DFT results

## one Br atom on free-standing graphene with a divacancy whose 4 rim atoms are replaced by N and O in turn, where it lands
HSE06-D3(BJ) on r²SCAN+rVV10 geometries results
total magnetic moment: 1 Bohr magnetons

## INT1 for aqueous HF2⁻/NH4⁺-mediated Si–O cleavage in Si(OSiH3)(OH)F–OSiH3 (SiO2 cluster model), 3 further explicit waters, etchant at 1 mol/L, its parts already together, associative path; at this point: adduct
ωB97M-V/SMD//B3LYP-D4 results
Si(central)–O(leaving) Wiberg index: 0.67
IAO partial charge of the central Si: 1.93 e
intrinsic atomic orbital (IAO) charge of the departing oxygen: -1.00 e

## silicon, Al_Si-Pt_Si associate, net spin 0 μB at charge +1 and 1 μB at charge 0
DD-r²SCAN results
remark: such values missed their lab check
free-to-bound emission linewidth at 0 K (hole capture in charge state 0): 0.09 eV

## Pca2_1 Hf0.5Zr0.5O2 (100) slab in vacuum (6 cation layers), polar axis c, Hf and Zr in alternate planes, 1×2 cell, bare, doped with 2 Lu for Hf and 1 O vacancy per 51 Å² cell, dopants in the middle layers
LDA on r²SCAN+rVV10 geometries results
remark: not checked against measurements; includes a rearrangement of a face; its sign can depend on which middle layer the dopants took
doping-induced shift in the vacuum-level offset (high-E_vac side minus low-E_vac side, as assigned before doping): -0.34 eV